Simulation summary

With MACE-MPA-0 (machine-learned potential), we obtain for Ti2PtNiAl2 (#187) an elastic constant C44 of 35.15 GPa, a Poisson's ratio (Hill average) of 0.335, a longitudinal speed of sound in a polycrystal of 5.262 km/s, a transverse speed of sound in a polycrystal of 2.621 km/s and an elastic Debye temperature of 357.7 K.
Calculations on a (100)-oriented MgCd4Se5 surface (#82) (19.1 Å slab) with HSE yield an ionization potential of 6.14 eV.
Calculations on a (010)-oriented K2HgSeTe surface (#11) (9.1 Å slab) with HSE yield a calculated smallest direct gap of 2.693 eV.
Calculations on Li2TlI3 (#115) with WC yield a shear modulus (Hill average) of 5.24 GPa, a Young's modulus (Hill average) of 14.29 GPa, an elastic constant C11 of 30.02 GPa, an elastic constant C12 of 9.13 GPa, an elastic constant C13 of 12.51 GPa and an elastic constant C33 of 28.05 GPa.
With r²SCAN, we obtain for a (100)-oriented TiMo2Al2 surface (#127) (13.5 Å slab) a surface energy of 2.82 J/m².
With GGA-PBEsol, we obtain for a (010)-oriented Pt2Cu surface (#63) (11.5 Å slab) a work function of 5.47 eV.
With r²SCAN, we obtain for a (001)-oriented Ag3In2Sn2 surface (#12) (9.6 Å slab) (remark: doubtful) a density of states within about 0.2 eV of the Fermi level of 0.368 states/eV per atom.
Calculations on a (101)-oriented PdNi2Al3 surface (#123) (11.1 Å slab) with r²SCAN+rVV10 yield a surface energy of 2.39 J/m².
Calculations on a (010)-oriented iron(II) niobate surface (#12) (3.7 Å slab) with r²SCAN+rVV10 yield a largest spin moment on one atom of 3.435 μB.
Calculations on a (100)-oriented MgRh2Ni surface (#119) (3.7 Å slab) with GGA-PBEsol yield a work function of 4.24 eV.
With r²SCAN, we obtain for Li on the Mn site (LiMn) in Cu3Au-type MnNi3 (1/8 substitution) a density of states within about 0.4 eV of the Fermi level of 0.695 states/eV per atom, a spin polarisation near the Fermi level of -33.25 %, a net spin moment of the cell of 40.1 μB and a largest spin moment on one atom of 3.646 μB.
With r²SCAN, we obtain for a (110)-oriented MgZr3Co2 surface (#123) (8.6 Å slab) (remark: doubtful) a work function of 3.73 eV.
With GGA-PBEsol, we obtain for Y4P4TeSe3 (Cm) a mean distance from Se to its 5 nearest neighbours of 2.930 Å and a mean distance from Te to its 5 nearest neighbours of 2.962 Å.
Calculations on a (010)-oriented Ag5Te2Se surface (#15) (13.4 Å slab) with GGA-PBEsol yield a density of states within about 0.2 eV of the Fermi level of 0.432 states/eV per atom.
Calculations on Sc on the Ti site (ScTi) in Ti2Co3Ni (#166) (1/8 substitution) with GGA-PBEsol (remark: doubtful: the cells may be in different spin or electronic states, so their differences needn't come from the stated change) yield a density of states within about 0.4 eV of the Fermi level of 1.311 states/eV per atom.
Calculations on a neutral Ti vacancy in Hf2Ti2VN5 (R-3m) (40-atom cell) with GGA-PBEsol yield a density of states within about 0.4 eV of the Fermi level of 0.390 states/eV per atom.